Computed values

SiGe10C3 (Imm2); DFT (LDA) (remark: doubtful); DOS near E_F (about ±0.4 eV): 0.148 states/eV per atom
orthorhombic Mg3PdAu5Zn3 (Imm2), +1% uniaxial strain along [100]; DFT (LDA); DOS near E_F (about ±0.4 eV): 0.256 states/eV per atom
orthorhombic TiAg6Al5 (Cmmm), +1.5% biaxial strain in the (001) plane, other dimensions held; DFT-PBEsol; DOS near E_F (about ±0.4 eV): 0.452 states/eV per atom; energy relative to the unstrained structure: 4.786 meV per atom; mean in-plane stress (negative in compression): 3.034 GPa
monoclinic HfZr2CrN4 (C2), on the lattice of HfZr2TiN4; DFT-r2SCAN; DOS near E_F (about ±0.4 eV): 0.339 states/eV per atom; spin polarization near E_F: 14.85 %; maximum site-projected spin moment: 2.780 Bohr magnetons
trigonal ordered SnReSe2.5Te1.5 (P3m1), at 4 GPa; DFT-r2SCAN (remark: doubtful: the average over energy may be far from the value at the Fermi level itself, and can even change the other way); DOS near E_F (about ±0.4 eV): 0.534 states/eV per atom
orthorhombic Pd2As (Cmc2_1), -1.2% biaxial strain in the (001) plane; AM05; DOS near E_F (about ±0.4 eV): 0.383 states/eV per atom
MnSnGe (I4mm), spins up-down-up-down; DFT (LDA) (remark: doubtful); DOS near E_F (about ±0.4 eV): 0.685 states/eV per atom; ΔE vs. the calculation with initially parallel spins: -11.88 meV per Mn atom
orthorhombic Sc4CSeS2 (Imma), Imma order with 46% unlike pairs; DFT-PBEsol; DOS near E_F (about ±0.4 eV): 0.324 states/eV per atom; energy relative to the Cmmm ordering: 62.50 meV per atom